First-principles data

Task: estimate the DFT-r2SCAN result for hexagonal LaNiZn₄ (P-6m2, no. 187).
Answer: mass density 7.50 g/cc, decomposition energy (negative if stable) 13 meV atom⁻¹, cohesive energy E_c 2.76 eV/atom and density of states at the Fermi energy 0.54 per eV per atom

Q: What does r²SCAN+rVV10 give for trigonal LiZnInF₆ (P321, no. 150)?
A: The modulus of elasticity in shear is 30 GPa and the modulus of elasticity in tension is 79 GPa.